Calculated properties

Formula  Symmetry  Case  Method  Result
zinc blende tin carbide  F-43m, no. 216  -  HSE06@PBE  calculated band gap 1.35 eV
ordered W0.5Mo0.5Te2  C2/m, no. 12  two-dimensional structure, 1 layer  optB88-vdW  ionization energy 4.87 eV
β-silicon carbide(110) surface  -  15.5 Å film, hydrogen-capped  GGA-PBE  surface energy relative to the bulk and H2 molecules -0.091 J/m²
LuF3 (lutetium fluoride)  P-3m1, no. 164  (10-10)-oriented surface, 6.7 Å film  GGA-PBE  calculated band gap 6.84 eV